Compound  System  Method  Remark  Distance from the Ba atom to its nearest neighbour, N (charge +1) [Å]  Displacement of the Ba atom from the lattice site (charge +1) [Å]  Distance from the Ba atom to its nearest neighbour, N (charge 0) [Å]  Displacement of the Ba atom from the lattice site (charge 0) [Å]  Distance from the Ba atom to its nearest neighbour, N (charge -1) [Å]  Displacement of the Ba atom from the lattice site (charge -1) [Å]
alpha-Si₃N₄  point defect Ba(Si), 6c Wyckoff site, 4 N neighbors, mean distance 1.74 Å  DD-RSH-CAM  this charge state isn't settled  2.52  2.33  2.53  2.28  2.54  2.30